Calculated properties

We ran harmonic transition-state theory on RPBE//rev-vdW-DF2 on HCOOH(ads) → CHOH(ads) + O(ads) on the Rh(100) surface and found that its log10 of the forward rate constant in s⁻¹ (200 °C) is -0.1, its log10 of the forward rate constant in s⁻¹ (300 °C) is 1.9, its log10 of the forward rate constant in s⁻¹ (400 °C) is 3.4, its log10 of the backward rate constant in s⁻¹ (300 °C, per site at unit coverages) is 5.1 and its log10 of the reaction probability per collision from the gas (300 °C) is -13.0.
When the etch step (*Si)3SiCl + NH3(g) → (*Si)3Si(NH2) + HCl(g) (NH3 replacing Cl) on Si(111), with one Cl on each top Si atom (1.15 nm² cell) is calculated with r²SCAN+rVV10 (remark: not checked against measurements), the adsorption energy before reaction (negative if bound) is -0.13 eV, the reaction energy (from the separated reactants to the separated products) is 0.39 eV, the reaction energy (from the separated reactants to the adsorbed products, before desorption) is 0.12 eV and the desorption energy of the gaseous product is 0.27 eV.
We ran DFT-r2SCAN on in-plane P diffusion at the Ir(111)/TiN(111) coincidence interface (N-terminated TiN) (commensurate 16:13 interface supercell, rotated 13.9°, TiN strained 0.8%/0.8%) (remark: this method missed its lab check; an idealized interface) and found that its migration barrier of the pair of substitutional P and a vacancy on Ir sites (along [-101]) is 2.28 eV, its migration barrier of the pair of substitutional P and a vacancy on Ir sites (along [1-21]) is 2.28 eV, its migration barrier of the P interstitial or interstitialcy (along [-101]) is 1.49 eV and its migration barrier of the P interstitial or interstitialcy (along [1-21]) is 1.49 eV.
We ran DFT-PBEsol on random substitution of nickel by niobium in nickel silicide NiSi (Pnma) (12% of Ni sites, equivalent to 6.2 per 100 total lattice sites) (remark: a cell changed shape, which a film might not allow; not fully relaxed) and found that its root-mean-square displacement of the atoms from their lattice sites is 0.21 Å and its largest principal strain against the perfect crystal at equal volume (in any cell, uncertain by up to 2 points) is 4.9 %.
When Be hopping between interstitial positions in gallium arsenide GaAs (path: the lowest for long-range travel, charge +2) is calculated with DFT-r2SCAN (remark: this method missed its lab check), the lowest principal value of the saddle's elastic dipole less the ground state's orientation average (positive if it expands the crystal) is -1.8 eV, the middle principal value of the saddle's elastic dipole less the ground state's orientation average (positive if it expands the crystal) is -1.8 eV and the highest principal value of the saddle's elastic dipole less the ground state's orientation average (positive if it expands the crystal) is 2.7 eV.
When antisite disorder in OsAl (Pm-3m) (long-range order parameter 0.00, where 1 is ordered and 0 random, begun with parallel moments) is calculated with r²SCAN on PBEsol geometries (remark: run without spin, though such a defect may be magnetic; the lattice partly rebuilt itself on relaxing; a cell changed shape, which a film might not allow; this functional tends to overestimate metals' moments; relaxed without spin), the density of states at the Fermi level is 0.54 states/(eV atom) and the energy above the perfect crystal is 0.271 eV/atom.
We ran r²SCAN+rVV10 on the etch step (*O)3Si(NH2) + H2O(g) → (*O)2Si(NH2)(OH) + *OH (H2O breaking the Si-O back bond) on α-cristobalite SiO$_{2}$(101) with 4.9 NH$_{2}$ per 100 Å² (simulation cell of 1.63 nm²) (remark: the surface is metastable, as it has a lower form; charges from the smooth valence density) and found that its Bader charge of the reacting Si atom at the transition state is 3.22 e and its Bader charge of the reacting H atom at the transition state is 0.64 e.
When As on Ga's site with added H near the interface of Al2O3 on As-terminated In0.5Ga0.5As(001) (5.5 Å into the In0.5Ga0.5As from interface 1, the upper As-terminated (001) face of In0.5Ga0.5As against Al2O3) is calculated with DFT-HSE06 (remark: one site in one model; one charge is only metastable; this method missed its lab check), the transition level above valence band of In0.5Ga0.5As (0/-1) is 0.59 eV.
We ran binary-encounter-Bethe (BEB) theory on G0W0 levels//ωB97X-D3(BJ) on gaseous GeH2I (name: iodogermyl radical) (remark: not checked against measurements) and found that its total electron-impact ionization cross section at 10 eV is 0.217 Å², its total electron-impact ionization cross section at 12 eV is 1.27 Å², its total electron-impact ionization cross section at 15 eV is 3.30 Å², its total electron-impact ionization cross section at 20 eV is 5.98 Å², its total electron-impact ionization cross section at 30 eV is 9.02 Å² and its total electron-impact ionization cross section at 50 eV is 10.5 Å².
When the reactant complex of the gas-phase ligand exchange Sc(acac)3 + AlH3 → ScH(acac)2 + AlH2(acac) (singlet; acac: acetylacetonate) is calculated with r²SCAN-D4//ωB97X-D3(BJ) (remark: not checked against measurements), the enthalpy at 298 K relative to the separated reactants is -105.5 kJ/mol.
When SiHI2 adsorbed on Si-terminated CoSi2(111) precovered with 2.7 Me-amd per nm² (1.49 nm² cell, Me-amd: N,N'-dimethylacetamidinate) is calculated with optB88-vdW//rev-vdW-DF2 (remark: the same calculation in rev-vdW-DF2 missed its lab check on clean surfaces; the layer rearranges into a higher form than its reference, and a lower one may exist; the layer has a lower arrangement that the search missed), the formation energy (against HI(g), SiH4(g) and H2(g)) is -2.78 eV.
When an O atom (bonded to 4 Zn; 3.55 Å from the defect) at interstitial H (charge -1; as a hydroxyl; nearest metals Zn at 2.5 Å, Zn at 2.7 Å, In at 2.8 Å, Zn at 2.8 Å and In at 3.1 Å) in indium zinc oxide (amorphous, 1 In per 2 Zn) is calculated with LAK on r²SCAN geometries (remark: such values missed their lab check; a learned potential made the glass; it may ionize in a larger cell; metals trap two of the electrons, and in HSE06 such forms are almost never as stable as charge +1; includes a lasting rearrangement of the glass), the quadrupole coupling C_Q of ¹⁷O is -1.52 MHz.
When a Si atom (bonded to 1 O at 1.61 Å, 2 N at 1.67 to 1.81 Å and 1 Br at 2.19 Å; bonded to the added Br; 0.7 Å into the amorphous Si3N4 from the interface) at a Si dangling bond (backed by two N and one O) with added Br (charge 0; 0.2 Å into the amorphous SiO2 from the interface) in a stack of SiO$_{2}$/Si$_{3}$N$_{4}$ stack is calculated with HSE06 ΔSCF (remark: atoms' shifts narrowly missed their lab check; one small model of the interface; the frozen core made Si's shifts 12% too large in test molecules), the core-level Si 2p binding-energy shift (relative to the same atom without the defect) is 0.61 eV.
When a bismuth substitutional on aluminum in monoclinic Al7BN8 (Cm, #8) (atomically ordered alloy, substitution at the 4b Wyckoff site, 4 neighbouring N atoms, average site–N distance 1.88 Å) is calculated with DD-RSH-CAM, the zero phonon line (electron capture at charge +1) is 3.28 eV, the relaxation energy (electron capture at charge +1) is 0.82 eV, the mean phonon energy (electron capture at charge +1) is 91 meV, the lower bound on the Huang Rhys factor (electron capture at charge +1) is 9.1, the classical barrier to nonradiative capture (electron capture at charge +1) is 1.84 eV and the emission peak if radiative (electron capture at charge +1) is 2.46 eV.
When Al(CH3CH(CH2)CH3)Cp adsorbed on Al/Ru-terminated RuAl(110) is calculated with rev-vdW-DF2 (remark: an adsorbate's ring lies on the surface, and has nearly left its metal; some starts fell apart, so it may be short-lived), the net Bader charge on the adsorbate is 0.09 e, the work function change on adsorption (one adsorbate per 1.77 nm²) is -0.42 eV and the highest harmonic wavenumber of the adsorbate is 3082 cm-1.
When w-ZnO:Be with Be at 25% of cation sites ((0001) film, 0% biaxial strain, Zn$_{36}$Be$_{12}$O$_{48}$ SQS cell, homogeneous polarization switching via the h-BN-like structure) is calculated with HSE06 on r²SCAN+rVV10 geometries (remark: not checked against measurements), the switching barrier is 232.7 meV per formula unit.
We ran r²SCAN+rVV10 on P at the coherent interface of Cu(111) with two sheets of h-BN (most stable site, one solute atom per 0.66 nm², matched at 1:1 surface cells, rotated by 0°, BN strained by 0.7% and 0.7%) (remark: an idealized interface, with no sites tried inside the BN) and found that its shortest P-Cu distance from the solute is 2.48 Å, its shortest P-N distance from the solute is 3.23 Å, its Bader charge of the P solute is -0.62 e, its Hirshfeld magnetic moment of the P solute is 0.00 μB and its Voronoi volume of the P solute is 13.7 Å³.
We ran PBEsol on HSE06 geometries on Ir on Ga's site in InGaZnO4 (P2/m) (Ga and Zn ordered in rows, charge 0, spin 1, about Cs symmetry, nucleus: Ir with 5 O at 2.02 to 2.10 Å, part of the defect and with the most spin) (remark: transition-metal guests' couplings missed their lab check; the orbital term is left out, and may be large; the isotropic part lacks core polarization) and found that its axial ¹⁹³Ir hyperfine coupling b (A∥ = a + 2b) is -20.8 MHz.
We ran rev-vdW-DF2 on Rh_6 on clean monoclinic WO$_{3}$(001) (most stable configuration found, no reaction with the surface) (remark: the same calculation in r2SCAN+rVV10 missed its lab check; the program warned about an electronic state) and found that its binding energy per atom against isolated adatoms (positive if bound) is 0.91 eV, its energy per atom relative to the bulk metal is 1.82 eV, its binding energy per atom against free atoms (positive if bound) is 4.29 eV, its energy to split into adsorbed clusters of 4 and 2 atoms is 2.87 eV and its energy to split into adsorbed clusters of 3 and 3 atoms is 3.21 eV.
We ran BEEF-vdW on rev-vdW-DF2 geometries on an ordered monolayer of the phosphonic acid C12H27O3P (R-PO(OH)2 → RPO3H* + ½ H2, R = dodecyl) on (0001) face of bare titanium (4.49 molecules/nm², 1 per cell) (remark: this kind of calculation missed its lab check; r2SCAN+rVV10's magnetism here may be an artefact; such changes were mostly too negative; without spin, though the layer may be magnetic) and found that its change in work function on coating is -2.03 eV.
When an In atom (bonded to 5 O at 2.03 to 2.48 Å) in amorphous indium gallium zinc oxide with an atomic ratio of In:Ga:Zn = 3:1:1 (no defects, quench #5) is calculated with r²SCAN with semicore states (remark: such values missed their lab check, which had only other elements; a learned potential made the glass), the quadrupole coupling C_Q of ¹¹⁵In is 287 MHz.
We ran RPBE//rev-vdW-DF2 on CH2OH adsorbed on Ir(111) precovered with 7.8 Cl per nm² (1.03 nm² cell) (remark: the same calculation in rev-vdW-DF2 missed its lab check on clean surfaces; the layer rearranges into a higher form than its reference, and a lower one may exist; the search may have missed a lower arrangement of the layer) and found that its formation energy (against CH4(g), H2O(g) and H2(g)) is 2.45 eV and its change in adsorption energy from the clean surface (positive if weaker) is 0.84 eV.
When Re$_{Ti}$ in rutile (TiO$_{2}$) (total magnetic moment 0 μB for q = +3 and 1 μB for q = +2) is calculated with HISS (remark: depends on the cell's size; the host also self-traps holes; such values missed their lab check), the emission width at 0 K (hole capture at charge +2) is 0.56 eV.
When Ta(CH$_{3}$)Cl$_{2}$* + NH$_{3}$* formation from Ta(CH$_{3}$)(NH$_{3}$)Cl$_{2}$* on the (10$\bar{1}$1) plane of ε-TaN with a terminating N layer is calculated with r²SCAN+rVV10//rev-vdW-DF2 (remark: this method puts whole depositions too far uphill), the reaction energy (each species adsorbed separately) is -0.61 eV.
When Y on Ca's site in CaF2 (Fm-3m) (net spin 1 μB at charge 0 and 0 μB at charge -1, in a metastable form at charge 0) is calculated with DFT-HSE06 (remark: one charge is never the lowest (negative U); such values missed their lab check), the relaxation energy (charge 0, from the geometry of charge -1) is 1.42 eV, the Huang Rhys factor (charge 0, from the geometry of charge -1) is 38, the effective phonon energy (charge 0, along the 0/-1 configuration coordinate) is 30 meV, the relaxation energy (charge -1, from the geometry of charge 0) is 1.34 eV, the Huang Rhys factor (charge -1, from the geometry of charge 0) is 34 and the effective phonon energy (charge -1, along the 0/-1 configuration coordinate) is 32 meV.
When an O atom (bonded to 1 In, 1 Ga and 1 Zn; 1.79 Å from the defect) at interstitial H (charge +1; as a hydroxyl; nearest metals Ga at 2.5 Å, In at 2.6 Å, In at 2.6 Å, In at 2.9 Å and In at 3.1 Å) in amorphous In-Ga-Zn oxide (In:Ga:Zn = 5:1:3) is calculated with HSE06 on r²SCAN geometries (remark: such values missed their lab check; a learned potential made the glass), the quadrupole coupling C_Q of ¹⁷O is -4.28 MHz.
When a surface Ga atom (bonded to 5 O, and to C of the adsorbate; 1.6 Å below the adsorbate-free surface's top heavy atom) beside the adsorbed product of the step O-GaMe2* → O-Ga(CH2)* + CH4 (earlier: GaMe3 binds at O-H and loses Me as CH4) on hydroxylated β-Ga2O3(010), with 5.8 terminal OH and 5.8 bridging OH per nm² (coverage 0.73 per nm²) is calculated with HSE06 ΔSCF on r²SCAN+rVV10 geometries (remark: its lab check passed, but had no case like this; its calibration, in a metal, may not carry over; the product may have lower forms), the core-level Ga 2p3/2 binding energy (from the vacuum level of the adsorbate-free surface, calibrated to one measured line) is 1122.32 eV.
We ran r²SCAN molecular dynamics on the recoil ejection of O from the surface of fluorinated rutile SnO2(110), with 4.7 terminal F and 4.7 bridging F per nm² (PKA: O with 3 O–Sn bonds to the surface, depth from topmost atom: 2.02 Å, E$_{PKA}$ = 9.171 eV, direction: outward normal, cell: 1.29 nm², temperature: 0 K, one trajectory) and found that its gain in potential energy (at 71.14 fs) is 7.72 eV.
When Si$_{O}$ in normal spinel MgAl$_{2}$O$_{4}$ is calculated with r²SCAN with HSE06 band edges (remark: the host's gap may be too narrow), the transition level above valence band (+1/0) is 4.58 eV, the transition level below conduction band (+1/0) is 2.60 eV, the transition level above valence band (0/-1) is 5.50 eV, the transition level below conduction band (0/-1) is 1.68 eV, the transition level above valence band (-1/-2) is 6.03 eV and the transition level below conduction band (-1/-2) is 1.15 eV.
When a Ca$_{Al}$-C$_{O}$ pair in α-Al$_{2}$O$_{3}$ (charge -1, spin 1, about C1 symmetry, nucleus: Ca with 5 O at 2.07 to 2.34 Å and 1 C at 2.34 Å, part of the defect, 2.34 Å from the atom with the most spin) is calculated with DFT-HSE06, the quadrupole coupling eQVzz/h of ⁴³Ca is -4.82 MHz, the field-gradient asymmetry η is 0.13, the net spin on the atom (in its Voronoi cell) is 0.060 electrons, the net s spin on the atom (in its PAW sphere) is 0.014 electrons, the net p spin on the atom (in its PAW sphere) is 0.010 electrons and the net d spin on the atom (in its PAW sphere) is 0.034 electrons.
When the band of the O-H stretch of OH bonded to two Hf (one mode per cell) at the reacting site after the step O-MoF5* + H2O → O-MoF4(OH)* + HF (earlier: MoF6 binds at O-H and loses F as HF) on hydroxylated m-HfO$_{2}$($\bar{1}$11) surface (OH coverage: 2.3 nm⁻² terminal, 2.3 nm⁻² bridging) (in-plane cell area of 1.3 nm²) is calculated with DFT-PBEsol (remark: other bonds also changed, which the equation doesn't show; the product may have lower forms), the mean length of the stretching bonds is 0.969 Å.
We ran HSE06 on r²SCAN geometries on ZnTe (space group F-43m) doped with P to 1.1×10²¹ cm⁻³ (6.25% substitution of Te) (neutral dopant repeated periodically, cell clamped at the dopant-free r2SCAN+rVV10 lattice, SO coupling ignored) (remark: not checked against measurements) and found that its number of free holes per dopant is 1 and its computed band gap of the undoped host is 2.283 eV.